Simulation summary

| Compound | Symmetry | Theory | Result |
|---|---|---|---|
| Ca2 F6 Ni1 | P4<sub>2</sub>/mnm | r²SCAN+U | ab-plane hole mass 24 m₀ |
| Cl6 Cs1 Cu2 Sb1 | R-3 | r²SCAN+rVV10 | ab-plane hole mass 12 m₀ |
| Cl6 Ga1 In2 Np1 | R3 | r²SCAN+rVV10 | hole effective mass along c 13 m₀ |
| BiSbO<sub>4</sub> (bismuth antimonate) | Cmcm | r2SCAN | hole effective mass along [100] 0.70 m₀; hole effective mass along c 3.9 m₀; effective mass of holes in the b direction 6.6 m₀ |
| C<sub>3</sub>H<sub>7</sub>O<sub>5</sub>P | P2<sub>1</sub>/c | r²SCAN+rVV10 | hole effective mass m<sub>h</sub>* at 2° from [100] 5.9 m₀; effective mass of holes in the b direction 13 m₀; hole effective mass at 2° from the normal to the ab plane 15 m₀ |
| C12H14Cu3N16O6 | P-1 | r²SCAN+rVV10 | hole effective mass m<sub>h</sub>* at 4° from [100] 1.4 m₀; hole mass along an axis tilted 3° from [111] 6.5 m₀ |
| Au3 Bi2 Cs2 K1 | R-3m | r²SCAN+rVV10 | ab-plane hole mass 0.71 m₀; hole effective mass along c 0.52 m₀ |
| Na2TlNpS4 | P2/m | r2SCAN | m* of holes at 4° from the c-axis 0.48 m₀; effective mass of holes in the b direction 2.1 m₀; effective hole mass along a direction tilted 4° from the normal to the b–c plane 4.4 m₀ |
| C14H17FO4 | P-1 | r²SCAN+rVV10 | hole effective mass m<sub>h</sub>* at 14° from [100] 35 m₀ |
| C<sub>14</sub>H<sub>15</sub>ClN<sub>2</sub>OPd | P-1 | r²SCAN+rVV10 | m<sub>h</sub>* (11° from b*) 14 m₀; hole effective mass m<sub>h</sub>* at 6° from [100] 45 m₀ |
| Co2GeO3 | P-1 | r²SCAN+U | hole mass along an axis tilted 21° from [11−1] 0.93 m₀; hole mass along an axis tilted 21° from [011] 2.1 m₀; hole mass along an axis tilted 7° from [101] 4.5 m₀ |
| O6 Si1 Sr1 Te1 | P312 | r2SCAN | ab-plane hole mass 8.9 m₀; hole effective mass along c 6.8 m₀ |
| F6 Li1 Na1 Ni2 | R3 | r²SCAN+U | ab-plane hole mass 18 m₀; hole effective mass along c 8.6 m₀ |
| K2 Pb1 S4 U1 | P2/m | r²SCAN+rVV10 | effective mass of holes in the b direction 0.88 m₀ |
| Fe2 I8 Ru1 | C2/m | r²SCAN+U+rVV10 | hole effective mass along c 2.0 m₀; effective mass of holes in the b direction 2.4 m₀ |
| LiNbO3-type ZnGeO3 | R3c | r2SCAN | ab-plane hole mass 2.5 m₀; hole effective mass along c 4.5 m₀ |
| H1 I2 Pr1 | R3m | r²SCAN+rVV10 | ab-plane hole mass 1.2 m₀; hole effective mass along c 0.98 m₀ |
| MnPSe3 | R-3 | r²SCAN+rVV10 | ab-plane hole mass 1.9 m₀; hole effective mass along c 3.9 m₀ |
| LiNbO<sub>3</sub> (lithium niobate) | R3m | r2SCAN | ab-plane hole mass 1.5 m₀; hole effective mass along c 2.9 m₀ |
| Ga1 Mn1 O5 Y1 | Pbam | r²SCAN+U | hole effective mass along c 1.3 m₀; effective mass of holes in the b direction 4.8 m₀; hole effective mass along [100] 10 m₀ |
| Na2ScInSi4O12 | C2 | r2SCAN | m* of holes at 12° from the c-axis 3.4 m₀; effective mass of holes in the b direction 5.8 m₀; effective hole mass along a direction tilted 12° from the normal to the b–c plane 9.8 m₀ |
| O7 S3 Si2 Tb4 | I4<sub>1</sub>/amd | r2SCAN | ab-plane hole mass 6.3 m₀; hole effective mass along c 3.6 m₀ |
| Ta3O6N | Cm | r2SCAN | effective mass of holes in the b direction 1.5 m₀; hole effective mass m<sub>h</sub>* at 7° from [100] 5.8 m₀; hole effective mass at 7° from the normal to the ab plane 21 m₀ |
| Ca2Bi10O17 | Cm | r²SCAN+rVV10 | hole effective mass along [100] 3.4 m₀; effective mass of holes in the b direction 8.6 m₀ |